DFT results

Within CCSD(T)//ωB97X-D3(BJ), the gas-phase dissociative ionization e⁻ + CuMe → Cu + CH3⁺ + 2 e⁻ (remark: not checked against measurements) is found to have a thermochemical threshold energy at 0 K of 12.30 eV.
Within ωB97M-V//ωB97X-D3(BJ), the gas-phase dissociative electron attachment e⁻ + InMe(iPr) → In(iPr) + CH3⁻ (remark: not checked against measurements) is found to have a thermochemical threshold energy at 0 K of 1.13 eV.
the gas-phase ion-pair formation e⁻ + BMe2(NHMe) → BMe2⁺ + NHMe⁻ + e⁻ was studied in B2GP-PLYP-D3(BJ)//ωB97X-D3(BJ) (remark: not checked against measurements), where its thermochemical threshold energy at 0 K equals 11.16 eV.
the ionizing electron–SiCl3(OSiH3) collision in the gas phase that yields the SiCl3 cation, a neutral SiH3O fragment and 2 free electrons was studied in PBE0-D3(BJ)//ωB97X-D3(BJ) (remark: not checked against measurements), where its thermochemical threshold energy at 0 K equals 13.45 eV.